{"formula": "NiSi", "sg": "No. 62", "case": "vacancy-mediated migration of Li, Si-substitutional, in a pair with V_Si, axes chosen so that c > a > b", "xc": "RPBE on r2SCAN geometries", "remark": "not checked against measurements", "vacancy–solute binding energy, positive for attraction [eV]": -0.16}
{"formula": "ZrN", "sg": "No. 225", "case": "vacancy-mediated migration of Ru, substituting for Zr, as a complex with a vacant Zr site", "xc": "RPBE on r2SCAN geometries", "remark": "not checked against measurements", "vacancy–solute binding energy, positive for attraction [eV]": 0.06}
{"formula": "Ti", "sg": "No. 194", "case": "vacancy-mediated migration of Mo, substituting for Ti, as a complex with a vacant Ti site", "xc": "RPBE on r2SCAN geometries", "remark": "not checked against measurements", "vacancy–solute binding energy, positive for attraction [eV]": 0.12}
{"formula": "NiAl", "sg": "No. 221", "case": "vacancy-mediated migration of Mg, substituting for Ni, as a complex with a vacant Ni site", "xc": "RPBE on r2SCAN geometries", "remark": "not checked against measurements", "vacancy–solute binding energy, positive for attraction [eV]": 0.09}
{"formula": "WSi2", "sg": "I4/mmm", "case": "In migration by the vacancy mechanism, on Si's site, paired with a vacancy of Si", "xc": "optB86b-vdW on r2SCAN geometries", "remark": "not checked against measurements; may not be converged with the cell's size", "vacancy–solute binding energy, positive for attraction [eV]": 0.20}
{"formula": "Ti5Si3", "sg": "No. 193", "case": "vacancy-mediated migration of Co, substituting for Ti, as a complex with a vacant Ti site", "xc": "r2SCAN", "remark": "not checked against measurements", "vacancy–solute binding energy, positive for attraction [eV]": 0.07}
{"formula": "TiAl3", "sg": "No. 139", "case": "vacancy-mediated migration of Au, substituting for Al, as a complex with a vacant Al site", "xc": "RPBE on r2SCAN geometries", "remark": "not checked against measurements; the host rearranges differently round the pair and the lone vacancy", "vacancy–solute binding energy, positive for attraction [eV]": 0.34}
{"formula": "W2C", "sg": "P-31m", "case": "Ru migration by the vacancy mechanism, on W's site, paired with a vacancy of W", "xc": "r2SCAN", "remark": "not checked against measurements", "vacancy–solute binding energy, positive for attraction [eV]": 0.42}
{"formula": "TiB2", "sg": "No. 191", "case": "vacancy-mediated migration of Al, substituting for Ti, as a complex with a vacant Ti site", "xc": "r2SCAN", "remark": "not checked against measurements; may not be converged with the cell's size", "vacancy–solute binding energy, positive for attraction [eV]": 0.06}
{"formula": "Nb2N", "sg": "No. 162", "case": "vacancy-mediated migration of Cu, substituting for Nb, as a complex with a vacant Nb site", "xc": "optB86b-vdW on r2SCAN geometries", "remark": "not checked against measurements", "vacancy–solute binding energy, positive for attraction [eV]": 0.17}
{"formula": "CoSi2", "sg": "No. 225", "case": "vacancy-mediated migration of Ni, substituting for Co, as a complex with a vacant Co site", "xc": "r2SCAN", "remark": "not checked against measurements", "vacancy–solute binding energy, positive for attraction [eV]": -0.01}
{"formula": "RuAl", "sg": "No. 221", "case": "vacancy-mediated migration of Fe, substituting for Al, as a complex with a vacant Al site", "xc": "optB86b-vdW on r2SCAN geometries", "remark": "not checked against measurements; the vacancy wasn't relaxed in its final electronic state", "vacancy–solute binding energy, positive for attraction [eV]": -0.05}
{"formula": "HfN", "sg": "Fm-3m", "case": "Ni migration by the vacancy mechanism, on N's site, paired with a vacancy of N", "xc": "optB86b-vdW on r2SCAN geometries", "remark": "not checked against measurements", "vacancy–solute binding energy, positive for attraction [eV]": 0.12}
{"formula": "MoN", "sg": "No. 62", "case": "vacancy-mediated migration of W, on the Mo site, paired with a V_Mo, axes b < c < a", "xc": "RPBE on r2SCAN geometries", "remark": "not checked against measurements; the perfect host can distort, which makes this less sure", "vacancy–solute binding energy, positive for attraction [eV]": 0.14}
{"formula": "CuAl2", "sg": "No. 140", "case": "vacancy-mediated migration of Si, substituting for Al, as a complex with a vacant Al site", "xc": "PBEsol on r2SCAN geometries", "remark": "not checked against measurements", "vacancy–solute binding energy, positive for attraction [eV]": 0.11}
{"formula": "TaC", "sg": "No. 225", "case": "vacancy-mediated migration of Ag, substituting for C, as a complex with a vacant C site", "xc": "RPBE on r2SCAN geometries", "remark": "not checked against measurements", "vacancy–solute binding energy, positive for attraction [eV]": 0.13}
{"formula": "MoP", "sg": "No. 187", "case": "vacancy-mediated migration of Cu, substituting for Mo, as a complex with a vacant Mo site", "xc": "r2SCAN", "remark": "not checked against measurements; a structure wasn't relaxed in its final electronic state", "vacancy–solute binding energy, positive for attraction [eV]": 0.17}
{"formula": "TaSi2", "sg": "No. 180", "case": "vacancy-mediated migration of Ru, substituting for Ta, as a complex with a vacant Ta site", "xc": "r2SCAN", "remark": "not checked against measurements", "vacancy–solute binding energy, positive for attraction [eV]": 0.35}
{"formula": "Ta2C", "sg": "No. 164", "case": "vacancy-mediated migration of Si, substituting for Ta, as a complex with a vacant Ta site", "xc": "PBEsol on r2SCAN geometries", "remark": "not checked against measurements", "vacancy–solute binding energy, positive for attraction [eV]": 0.80}
{"formula": "TiN", "sg": "No. 225", "case": "vacancy-mediated migration of Fe, substituting for N, as a complex with a vacant N site", "xc": "PBEsol on r2SCAN geometries", "remark": "not checked against measurements", "vacancy–solute binding energy, positive for attraction [eV]": 0.02}
{"formula": "TiAlN2", "sg": "No. 141", "case": "vacancy-mediated migration of Ru, alloy with ordered site occupancy, diffusing atom at a N lattice site, forming a pair with a missing N atom", "xc": "PBEsol on r2SCAN geometries", "remark": "not checked against measurements", "vacancy–solute binding energy, positive for attraction [eV]": 1.11}
{"formula": "TaN", "sg": "No. 187", "case": "vacancy-mediated migration of Ni, substituting for Ta, as a complex with a vacant Ta site", "xc": "r2SCAN", "remark": "not checked against measurements", "vacancy–solute binding energy, positive for attraction [eV]": 0.57}
{"formula": "Ti2N", "sg": "No. 136", "case": "vacancy-mediated migration of Mn, substituting for Ti, as a complex with a vacant Ti site", "xc": "optB86b-vdW on r2SCAN geometries", "remark": "not checked against measurements", "vacancy–solute binding energy, positive for attraction [eV]": 0.29}
{"formula": "WC", "sg": "No. 187", "case": "vacancy-mediated migration of Si, substituting for C, as a complex with a vacant C site", "xc": "PBEsol on r2SCAN geometries", "remark": "not checked against measurements", "vacancy–solute binding energy, positive for attraction [eV]": 0.21}
{"formula": "Ta2N", "sg": "No. 162", "case": "vacancy-mediated migration of Sn, substituting for Ta, as a complex with a vacant Ta site", "xc": "r2SCAN", "remark": "not checked against measurements; the host rearranges differently round the pair and the lone vacancy", "vacancy–solute binding energy, positive for attraction [eV]": 0.80}
{"formula": "TiSi2", "sg": "No. 70", "case": "vacancy-mediated migration of Rh, Ti-site substitutional–vacancy pair, vacancy also on the Ti site, a shortest and c longest axis", "xc": "RPBE on r2SCAN geometries", "remark": "not checked against measurements", "vacancy–solute binding energy, positive for attraction [eV]": 0.41}
{"formula": "TaB2", "sg": "No. 191", "case": "vacancy-mediated migration of Co, substituting for Ta, as a complex with a vacant Ta site", "xc": "optB86b-vdW on r2SCAN geometries", "remark": "not checked against measurements", "vacancy–solute binding energy, positive for attraction [eV]": -0.25}
{"formula": "MoC", "sg": "No. 187", "case": "vacancy-mediated migration of Ru, substituting for Mo, as a complex with a vacant Mo site", "xc": "PBEsol on r2SCAN geometries", "remark": "not checked against measurements", "vacancy–solute binding energy, positive for attraction [eV]": 0.28}